Simulation summary

compound; space group; method; result
Mg1 O4 Zn3; Cm; r2SCAN; r2SCAN high-frequency relative permittivity 3.82
Li4 Ni3 O16 Sb2 Sn3; Cm; LDA+U, by the generalised Bloch theorem; "spin-spiral energy gain over the lowest collinear state from the generalized Bloch theorem 0.6 meV per magnetic atom; pitch length of the magnetic spiral calculated with the generalized Bloch theorem 8 angstrom"